YbAl$_{2}$ in Fd$\bar{3}$m / GGA-PBEsol / PBEsol (∂P/∂T)_V at 300 K 2.98 MPa/K
HoAs in Fm-3m / GGA-PBEsol / PBEsol (∂P/∂T)_V at 300 K 2.47 MPa/K
rock-salt LaSb in Fm$\bar{3}$m / GGA-PBEsol / PBEsol (∂P/∂T)_V at 300 K 1.67 MPa/K
rock-salt MgS in Fm$\bar{3}$m / GGA-PBEsol / PBEsol (∂P/∂T)_V at 300 K 3.63 MPa/K
cubic perovskite SrPdH$_{3}$ / GGA-PBEsol / PBEsol (∂P/∂T)_V at 300 K 3.59 MPa/K
double perovskite Ba$_{2}$DyTaO$_{6}$ in I4/m / GGA-PBEsol / PBEsol (∂P/∂T)_V at 300 K 4.10 MPa/K / PBEsol spread in the coefficients of thermal expansion along the three axes at T = 300 K 24.6 10⁻⁶/K
SmAsO$_{4}$ in I4$_{1}$/a / GGA-PBEsol / PBEsol (∂P/∂T)_V at 300 K 3.09 MPa/K
NiH in Fm$\bar{3}$m / GGA-PBEsol / PBEsol (∂P/∂T)_V at 300 K 10.91 MPa/K